DFT results

K2SnBr6 (P21) by r²SCAN+rVV10 → magnetic moment 0.00 μB/atom